Simulation summary

| Formula | Symmetry | System | Method | Remark | Result |
|---|---|---|---|---|---|
| SnGeTe2 | C2 | - | GGA-PBEsol | - | E_form -0.18 eV atom⁻¹ |
| Sr2GaTaO6 (strontium gallium tantalate) | I4/m | biaxially strained by -0.5% in the (001) plane | GGA-PBE | without LO-TO splitting | ω_max(Γ) 810 1/cm |